Formula & Symmetry & System & Functional & Remark & Top optical phonon [cm⁻¹] \\
\hline
lead metastannate (PbSnO$_3$) & C2/m & - & rVV10 & without LO-TO splitting & 591 \\
intermetallic CaLaIr & P3m1 & - & HSE06 hybrid DFT & without LO-TO splitting & 180 \\
intermetallic LaPdCu$_4$ & Cmmm & - & MACE-MPA-0 (machine-learned potential) & without LO-TO splitting & 231 \\
intermetallic Ti$_4$Mg$_3$ & P6/mmm & in the unit cell of Ti$_4$Al$_3$ & r2SCAN meta-GGA & without LO-TO splitting & 539 \\